According to HSE06 on r2SCAN geometries, an O atom (neighbours Zn at 1.97 Å (which has 4 O), In at 2.18 Å (6 O), In at 2.21 Å (5 O), In at 2.27 Å (4 O); 2.56 Å from the defect) at an O vacancy with one H 3.7 Å away (charge 0; as H on metal; the missing O was bonded to 2 In and 1 Ga; the metals nearest to the vacant site are In at 2.0 Å, Zn at 2.2 Å, Zn at 2.6 Å, Zn at 2.7 Å and Ga at 2.9 Å) in melt-quenched amorphous InGaZnO4 (quench rate 270 K/ps) (remark: not checked against measurements; a learned potential made the glass; it may ionize in a larger cell) has an isotropic ¹⁷O hyperfine coupling of -146 MHz, a principal ¹⁷O hyperfine value (smallest in size) of -132 MHz, a principal ¹⁷O hyperfine value (middle in size) of -132 MHz and a principal ¹⁷O hyperfine value (largest in size) of -175 MHz.